Sr<sub>2</sub>BiTaO<sub>6</sub> in P4mm, no. 99 was studied in HSE06, where its theoretical band gap equals 3.04 eV. Ca<sub>3</sub>Pt<sub>3</sub>In in Cmcm, no. 63 was studied in r2SCAN, where its mean Bader charge (Ca) equals 1.39 e, its mean Bader charge (Pt) equals -1.46 e and its mean Bader charge (In) equals 0.23 e. Within r2SCAN+rVV10, CsRb3Ag2As2 in Pm is found to have a shear modulus of 9.3 GPa, a Young's modulus of 24.3 GPa, a Poisson ratio of 0.31, a density of 4.75 g/cm³, a hydrostatic bulk modulus of 21.8 GPa and a universal anisotropy index of 2.3. Sr5MgAg2 in I4/mcm was studied in r2SCAN, where its states at the Fermi level equals 0.70 per eV per atom. Within r2SCAN, YVSn in P4/nmm, no. 129 is found to have an interband ε2 (0.5 eV) of 11, an interband ε2 (0.75 eV) of 27, an interband ε2 (1 eV) of 21, an interband ε2 (1.25 eV) of 20, an interband ε2 (1.5 eV) of 19 and an interband ε2 (2 eV) of 13. Ti<sub>3</sub>PtC<sub>2</sub> in P6<sub>3</sub>/mmc, no. 194 was studied in r2SCAN, where its nearest neighbours (Ti–C) equals 2.09 Å and its nearest neighbours (Ti–Pt) equals 2.75 Å. Within r2SCAN+rVV10, Sr<sub>6</sub>BiSb<sub>2</sub>As in P2<sub>1</sub>/c, no. 14 is found to have a gap slope with pressure of 20.1 meV/GPa, a theoretical gap slope with log volume of -0.56 eV, a theoretical least direct gap slope with log volume of -0.56 eV and a hydrostatic bulk modulus of 27.9 GPa. LiAcAsH in P4/nmm, no. 129 was studied in HSE06, where its theoretical band gap equals 0.97 eV. Ba2TmReO6 in Fm-3m was studied in r2SCAN, where its states at the Fermi level per eV per atom of its element (Ba 5d) equals 0.085, its states at the Fermi level per eV per atom of its element (Tm 5d) equals 0.047, its states at the Fermi level per eV per atom of its element (Re 5d) equals 2.26 and its states at the Fermi level per eV per atom of its element (O 2p) equals 0.23. FrLaMnTe3 in Cmcm was studied in r2SCAN+rVV10, where its theoretical least direct gap equals 1.85 eV and its theoretical band gap with spin-orbit coupling equals 1.66 eV. Within r2SCAN, CaSc<sub>2</sub>Pd<sub>2</sub> in P4/mbm, no. 127 is found to have an interband ε2 (0.5 eV) of 98, an interband ε2 (0.75 eV) of 33, an interband ε2 (1 eV) of 25, an interband ε2 (1.25 eV) of 20, an interband ε2 (1.5 eV) of 17 and an interband ε2 (2 eV) of 9.9. Within r2SCAN, Ca<sub>5</sub>Al<sub>3</sub> in I4/mcm, no. 140 is found to have a log moment slope with log volume of 0.44 and a hydrostatic bulk modulus of 30.1 GPa. K2NaPaTe4 in P2/m was studied in r2SCAN+rVV10, where its electrons per atom (filled shells, K 3p) equals 6.0, its band centre from the valence band top (filled shells, K 3p) equals -13.65 eV, its electrons per atom (filled shells, Pa 6d) equals 2.8, its electrons per atom (filled shells, Pa 5f) equals 1.7, its band centre from the valence band top (filled shells, Pa 5f) equals -0.85 eV and its electrons per atom (filled shells, Te 5s) equals 1.7. Within r2SCAN+rVV10 shifted to the HSE06 gap, CsRb3Cu2P2 in Pm is found to have a theoretical onset above band gap of 0.25 eV, an onset of direct absorption at 10 per μm of 2.53 eV, a direct absorption at 589 nm of 1.5 per μm and an efficiency of an ideal solar cell 0.5 μm thick by direct absorption of 21.1 %. Pd<sub>2</sub>InGa in P2<sub>1</sub>, no. 4 was studied in r2SCAN, where its reflectance (450 nm) equals 53 %, its reflectance (550 nm) equals 62 %, its reflectance (633 nm) equals 62 % and its reflectance (650 nm) equals 61 %. RuO4 in C2/c was studied in r2SCAN+rVV10, where its hole mass (along b) equals 4.3 m_e, its hole mass (at 12° from the normal to the ab plane) equals 5.0 m_e and its hole mass (at 12° from a) equals 7.0 m_e. Within r2SCAN, La2MnCuN in P4/mmm is found to have a net moment of 0.00 μB per atom. Sr<sub>3</sub>Mg<sub>2</sub>Cu<sub>2</sub>Sb<sub>4</sub> in P-3m1, no. 164 was studied in r2SCAN+rVV10, where its elastic constant (C11) equals 107 GPa, its elastic constant (C12) equals 31.8 GPa, its elastic constant (C13) equals 24.5 GPa, its elastic constant (C33) equals 74.9 GPa, its elastic constant (C44) equals 34.0 GPa and its elastic constant (C14) equals 3.8 GPa. Within r2SCAN, YAuPb in F-43m, no. 216 is found to have an interband ε2 (0.5 eV) of 8.7, an interband ε2 (0.75 eV) of 11, an interband ε2 (1 eV) of 12, an interband ε2 (1.25 eV) of 15, an interband ε2 (1.5 eV) of 25 and an interband ε2 (2 eV) of 31. BaYZn<sub>3</sub>CoO<sub>7</sub> in Cmc2<sub>1</sub>, no. 36 was studied in r2SCAN+U, where its nearest neighbours (Co–O) equals 1.84 Å, its nearest neighbours (Zn–O) equals 1.92 Å, its nearest neighbours (Y–O) equals 2.22 Å and its nearest neighbours (Ba–O) equals 2.86 Å. CeCoO3 in Cmcm was studied in r2SCAN+U, where its electron mass (along a) equals 12 m_e. Within r2SCAN, ScHfNiRu in F-43m is found to have an energy of formation of -0.59 eV per atom. Fr<sub>2</sub>NaGaF<sub>6</sub> in R-3m, no. 166 was studied in r2SCAN shifted to the HSE06 gap, where its refractive index at long wavelengths equals 1.53, its electronic permittivity equals 2.35, its refractive index at 589 nm equals 1.54, its birefringence at long wavelengths equals 0.000, its birefringence at 589 nm equals 0.001 and its Abbe number equals 87. Within r2SCAN, ruthenium-99 Mössbauer spectra of Y<sub>2</sub>TaRu<sub>5</sub>B<sub>2</sub> in P4/mbm, no. 127 is found to have a mean isomer shift against Ru metal of -0.18 mm/s. NbRuRhPd in Pmmm, no. 47 was studied in r2SCAN, where its quadrupole coupling size (Pd) equals 34.5 MHz and its highest NQR line (Pd) equals 9.65 MHz. Pd<sub>3</sub>RhO<sub>6</sub> in Cmmm, no. 65 was studied in HSE06, where its theoretical band gap equals 0.00 eV. Within r2SCAN, Ba<sub>4</sub>Ga<sub>6</sub>O<sub>12</sub>S in I-43m, no. 217 is found to have a distance to the next valence band of 0.00 eV. HfPd<sub>14</sub>Al in P4/mmm, no. 123 was studied in r2SCAN, where its colour CIELAB (L*) equals 81, its colour CIELAB (a*) equals 2, its colour CIELAB (b*) equals 2 and its colour CIELAB (C*) equals 2. Within r2SCAN+U, chromium ferrite (Fe<sub>2</sub>CrO<sub>4</sub>) in P4<sub>1</sub>, no. 76 is found to have an energy of formation of -1.90 eV per atom. Na<sub>3</sub>LiHf<sub>2</sub>O<sub>6</sub> in C2/m, no. 12 was studied in HSE06, where its theoretical band gap equals 6.53 eV. Within r2SCAN, CsBe<sub>2</sub>InF<sub>8</sub> in C2/m, no. 12 is found to have an energy of formation of -3.22 eV per atom. Within r2SCAN, Sb6O7(SO4)2 in Ccc2 is found to have a field gradient Vzz (S) of -2.72 ×10²¹ V/m², a field gradient's asymmetry (S) of 0.91, a quadrupole coupling size (S) of 4.57 MHz and a highest NQR line (S) of 2.58 MHz.